crystal; symmetry; case; method; remark; result
ZnAlSbTe; R3m; -; r2SCAN+rVV10; -; average volume per atom 29 Å³ per atom
VMnCoGa intermetallic; #216; (110) face; r2SCAN; -; surface formation energy 1.9 J m⁻²
Ti3NiZn2; P4/mmm; -; r2SCAN+rVV10; -; bulk modulus B 134 GPa
beta-ZrNI; -; -; r2SCAN+rVV10; -; computed lowest direct bandgap 2.15 eV
Ag2In2Se3S; C2; -; DD-r2SCANH with spin-orbit coupling; -; Eg^dir − Eg (DD-r2SCANH) 0.00 eV
potassium silver niobium sulfide (K2AgNbS4); #70; -; r2SCAN; -; ΔHf -1.2 eV per atom
HgCd2Se2S; #36; -; HSE06 with spin-orbit coupling where it matters, averaged at 300 K, over all directions; -; direction-averaged hole mass from HSE06 0.86 m_e
Sr15HgCo8Nb8O48; #82; -; r2SCAN+U; -; magnetic moment per atom 0.0 μB/atom
bismuth iridium oxide (Bi3Ir3O11); #201; -; r2SCAN; -; "elastic shear modulus 60 GPa; elastic modulus 159 GPa"
CaSmAlO4; I4mm; -; r2SCAN+rVV10; 4f moments left out; magnetic moment per atom 0.0 μB/atom
barium chromium oxide (Ba2CrO4); #14; (010) face; r2SCAN; -; surface formation energy 0.7 J m⁻²
Ca4AlZr4Ge7O28; P1; -; HSE06; -; computed band gap 1.9 eV
Mn2Pd6Cu intermetallic; #71; -; r2SCAN; -; average volume per atom 15 Å³ per atom
TaPt12Sn3 intermetallic; #123; -; r2SCAN; -; ΔHf -0.5 eV per atom
magnesium vanadium oxide (Mg3VO4); #13; -; r2SCAN+U; -; average volume per atom 10 Å³ per atom
tetragonal BaWO4; -; -; QSGW; -; computed band gap 8.5 eV
Ba4OF6; P42/nmc; -; r2SCAN+rVV10; -; bulk modulus B 59 GPa
Cu2Si; Fm-3m; -; r2SCAN; -; magnetic moment per atom 0.0 μB/atom
LaCuTeS(011) slab; #14; -; r2SCAN+rVV10; -; surface formation energy 0.7 J m⁻²
Pb2(PO4)I; #14; -; r2SCAN; -; average volume per atom 20 Å³ per atom
radium holmium bismuth oxide (Ra2HoBiO6); #225; -; r2SCAN; 4f moments left out; magnetic moment per atom 0.0 μB/atom
molybdenum chromium carbide (MoCr2C); #63; (041) face, spin-unpolarized; r2SCAN; -; workfunction 4.3 eV
Ag2GeSeS2; #36; -; r2SCAN; -; magnetic moment per atom 0.0 μB/atom
Nb2W3Mo2; R-3m; (10-14) surface; r2SCAN; -; surface formation energy 3.3 J m⁻²
AuTl2Sn3 intermetallic; #8; -; r2SCAN; with spin-orbit coupling; energy above the convex hull of competing phases 70 meV/atom
Sr2ZnO3; Cmc21; (010) surface; r2SCAN; -; surface formation energy 0.8 J m⁻²
Y27CN26; Fm-3m; -; r2SCANh; -; ΔHf -1.9 eV per atom
In2GeTe; #122; -; HSE06; -; ΔHf -0.2 eV per atom
Y3RuGa3 intermetallic; #12; -; r2SCAN; -; "density 6.24 g/cc; energy above the convex hull of competing phases 12 meV/atom; energy of cohesion 4.57 eV per atom; total DOS at the Fermi energy 0.66 per eV per atom"
ZrSnF6; P2/c; (010) surface; r2SCAN+rVV10; -; "χ (semilocal DFT) 2.06 eV; semilocal IP 6.33 eV"
CrIr3 intermetallic; #194; -; r2SCAN; -; "density 19.08 g/cc; energy above the convex hull of competing phases 41 meV/atom; energy of cohesion 6.42 eV per atom; total DOS at the Fermi energy 0.66 per eV per atom"
strontium arsenide (Sr3As4); #43; element: As; r2SCAN; -; average screening-induced shift of the arsenic 3d5/2 level 0.24 eV